Cd4 Co2 Li2 Na1 S8 Tl1 (space group P-3m1) by DFT (r2SCAN) => maximum atomic magnetic moment μ_max 2.39 Bohr magnetons, saturation magnetization 0.00 T, energy of the lowest non-ferromagnetic order relative to the ferromagnetic state -54 meV per magnetic atom
ordered Rb0.5Li0.5FeO2 (space group P1) by r2SCAN+U => maximum atomic magnetic moment μ_max 3.70 Bohr magnetons, saturation magnetization 0.00 T, energy of the lowest non-ferromagnetic order relative to the ferromagnetic state -291 meV per magnetic atom
Gd3 Nb4 O3 (space group I4/mmm) by DFT (r2SCAN) => maximum atomic magnetic moment μ_max 6.95 Bohr magnetons, saturation magnetization 0.00 T, absolute value of the spin polarization at EF 0.00 %, energy of the lowest non-ferromagnetic order relative to the ferromagnetic state -22 meV per magnetic atom
Fe5 I8 Te2 (space group Cm) by r2SCAN+U+rVV10 => maximum atomic magnetic moment μ_max 3.65 Bohr magnetons, saturation magnetization 0.00 T, energy of the lowest non-ferromagnetic order relative to the ferromagnetic state -82 meV per magnetic atom